{"formula": "a free-standing (110) film of 2 cation layers cut from tetragonal (P42/nmc) HfO2", "case": "indexed on a 3.6 × 3.6 × 5.2 Å cell, in-plane lattice relaxed, with areas as cut, bare, held to its symmetry", "xc": "r2SCAN+rVV10", "remark": "not checked against measurements; the film left that phase as it relaxed, and what it became depends on the search", "spacing between cation layers 1 and 2 (counted from the surface, mean of both faces) [Å]": 2.693}
{"formula": "freestanding Hf0.5Zr0.5O2 membrane with (-101) faces and 8 cation layers, derived from the monoclinic P21/c polymorph", "case": "alternating Hf/Zr planes, (2×1) surface cell, no adsorbates", "xc": "r2SCAN+rVV10", "remark": "not checked against measurements", "spacing between cation layers 1 and 2 (counted from the surface, mean of both faces) [Å]": 1.732, "spacing between cation layers 2 and 3 (counted from the surface, mean of both faces) [Å]": 1.861, "spacing between cation layers 3 and 4 (counted from the surface, mean of both faces) [Å]": 2.010, "spacing between cation layers 4 and 5 (counted from the surface, mean of both faces) [Å]": 1.903}
{"formula": "a free-standing (-101) film of 8 cation layers cut from monoclinic (P21/c) ZrO2", "case": "with 1 HCl taken up on each face per 35 Å² cell", "xc": "r2SCAN+rVV10", "remark": "not checked against measurements", "spacing between cation layers 1 and 2 (counted from the surface, mean of both faces) [Å]": 1.878, "spacing between cation layers 2 and 3 (counted from the surface, mean of both faces) [Å]": 2.051, "spacing between cation layers 3 and 4 (counted from the surface, mean of both faces) [Å]": 1.991, "spacing between cation layers 4 and 5 (counted from the surface, mean of both faces) [Å]": 1.984}